Relaxed structures from a DFT study of gaseous MnCp(CO)(PH3); name: carbonyl(cyclopentadienyl)(phosphine)manganese

They can include metastable forms and fragments. An ion may have rearranged or come apart. Learned potentials proposed many of the starting structures.

The neutral form of MnCp(CO)(PH3) (6 C, 8 H, 1 Mn, 1 O and 1 P atoms, triplet), relaxed in ωB97X-D3(BJ):
17
pbc="F F F"
Mn -0.41 0.279 -0.031
C 1.32 -1.076 0.014
C 1.727 0.171 -0.543
C 1.49 1.183 0.421
C 0.963 0.549 1.604
C 0.885 -0.844 1.351
H 1.376 -2.046 -0.48
H 2.113 0.322 -1.551
H 1.707 2.245 0.312
H 0.716 1.052 2.538
H 0.515 -1.602 2.042
C -1.458 1.697 0.277
O -2.079 2.643 0.52
P -1.858 -0.892 -1.32
H -3.116 -1.235 -0.775
H -1.554 -2.158 -1.874
H -2.337 -0.29 -2.505

The cation of MnCp(CO)(PH3) (6 C, 8 H, 1 Mn, 1 O and 1 P atoms, charge +1, sextet), relaxed in ωB97X-D3(BJ):
17
pbc="F F F"
Mn -0.451 0.191 -0.162
C 1.422 1.268 0.68
C 0.807 0.558 1.748
C 0.857 -0.835 1.438
C 1.517 -0.984 0.185
C 1.847 0.316 -0.296
H 1.574 2.347 0.628
H 0.403 0.994 2.663
H 0.501 -1.645 2.077
H 1.743 -1.928 -0.313
H 2.386 0.542 -1.217
C -1.797 2.165 0.13
O -2.299 3.138 0.363
P -1.877 -1.236 -1.69
H -2.2 -2.511 -1.192
H -1.287 -1.581 -2.919
H -3.143 -0.798 -2.123

The anion of MnCp(CO)(PH3) (6 C, 8 H, 1 Mn, 1 O and 1 P atoms, charge -1, doublet), relaxed in ωB97X-D3(BJ):
17
pbc="F F F"
Mn -0.403 0.281 0.099
C 1.22 -1.212 0.125
C 1.641 -0.034 -0.566
C 1.549 1.06 0.349
C 1.097 0.544 1.614
C 0.919 -0.861 1.469
H 1.155 -2.215 -0.301
H 1.96 0.015 -1.608
H 1.807 2.099 0.142
H 0.951 1.121 2.527
H 0.547 -1.543 2.236
C -1.512 1.63 0.217
O -2.273 2.543 0.244
P -1.786 -0.614 -1.252
H -2.642 -1.746 -0.969
H -1.378 -1.203 -2.498
H -2.853 0.134 -1.829

The neutral form of Mn(CO)(PH3) (1 C, 3 H, 1 Mn, 1 O and 1 P atoms, quartet), relaxed in ωB97X-D3(BJ):
7
pbc="F F F"
Mn -0.004 -0.383 -0.865
C -0.013 -1.114 -2.518
O -0.018 -1.583 -3.581
P 0.006 0.552 1.248
H 0.096 1.952 1.414
H 1.017 0.217 2.177
H -1.084 0.358 2.125

The cation of Mn(CO)(PH3) (1 C, 3 H, 1 Mn, 1 O and 1 P atoms, charge +1, quintet), relaxed in ωB97X-D3(BJ):
7
pbc="F F F"
Mn -0.004 -0.364 -0.861
C -0.004 -1.184 -2.681
O -0.006 -1.648 -3.706
P -0.003 0.595 1.377
H 0.127 1.992 1.432
H 1.022 0.203 2.252
H -1.132 0.404 2.189

The anion of Mn(CO)(PH3) (1 C, 3 H, 1 Mn, 1 O and 1 P atoms, charge -1, quintet), relaxed in ωB97X-D3(BJ):
7
pbc="F F F"
Mn -1.898 0.375 -0.612
C -1.344 -0.881 0.674
O -0.927 -1.657 1.476
P 0.487 0.577 -0.496
H 1.194 -0.635 -0.702
H 1.499 1.368 -1.141
H 0.989 0.853 0.801

The neutral form of MnCp(PH3) (5 C, 8 H, 1 Mn and 1 P atoms, quintet), relaxed in ωB97X-D3(BJ):
15
pbc="F F F"
Mn -0.161 0.469 -0.7
C -0.072 -1.358 0.801
C 0.177 -1.766 -0.541
C 1.36 -1.103 -0.998
C 1.828 -0.282 0.076
C 0.944 -0.445 1.18
H -0.9 -1.69 1.428
H -0.41 -2.488 -1.11
H 1.86 -1.263 -1.954
H 2.73 0.332 0.063
H 1.033 0.045 2.15
P -1.723 2.044 -0.282
H -2.306 3.038 -1.116
H -1.411 2.921 0.784
H -2.949 1.546 0.219

The cation of MnCp(PH3) (5 C, 8 H, 1 Mn and 1 P atoms, charge +1, sextet), relaxed in ωB97X-D3(BJ):
15
pbc="F F F"
Mn 0.333 0.024 -0.381
C -0.834 -1.253 1.095
C -1.766 -0.509 0.312
C -1.548 0.877 0.567
C -0.482 0.991 1.507
C -0.04 -0.326 1.834
H -0.762 -2.34 1.145
H -2.532 -0.928 -0.342
H -2.118 1.705 0.142
H -0.094 1.92 1.929
H 0.744 -0.58 2.548
P 1.963 0.092 -2.235
H 1.547 -0.46 -3.46
H 2.407 1.365 -2.637
H 3.182 -0.577 -2.025

The anion of MnCp(PH3) (5 C, 8 H, 1 Mn and 1 P atoms, charge -1, sextet), relaxed in ωB97X-D3(BJ):
15
pbc="F F F"
Mn 2.521 -0.794 1.853
C 0.242 0.665 1.303
C -0.199 -0.682 1.39
C 0.334 -1.392 0.278
C 1.103 -0.482 -0.495
C 1.043 0.791 0.136
H 0.007 1.465 2.009
H -0.825 -1.103 2.179
H 0.187 -2.452 0.063
H 1.648 -0.719 -1.411
H 1.539 1.702 -0.207
P -1.929 1.265 -1.549
H -1.694 0.129 -0.74
H -3.011 0.684 -2.276
H -0.967 0.923 -2.532
